DFT results

Q: What does DFT (LDA) give for a neutral V(In) center (next to 3 As and 1 P) in ordered In0.5Ga0.5P0.25As0.75 (Pm) (cell size N_atoms = 32) (remark: doubtful)?
A: The total magnetization of the cell is 0.000 Bohr magnetons and the largest atomic spin magnetic moment is 0.000 Bohr magnetons.

Q: What does vdW-DF-cx give for a Sc(Nb) center in fergusonite YNbO4 (1-in-4 replacement)?
A: The total magnetization of the cell is 2 Bohr magnetons and the largest atomic spin magnetic moment is 0.650 Bohr magnetons.

Q: What does DFT (PBEsol) give for a Re(W) center in scheelite-type BaWO4 (1-in-4 replacement)?
A: The total magnetization of the cell is 1 Bohr magnetons and the largest atomic spin magnetic moment is 0.632 Bohr magnetons.

Task: estimate the PBEsol+D3(BJ) result for a Sb(Ge) center in Cs2GeP2 (Ibam) (1-in-6 replacement).
Answer: total magnetization of the cell 1 Bohr magnetons and largest atomic spin magnetic moment 0.077 Bohr magnetons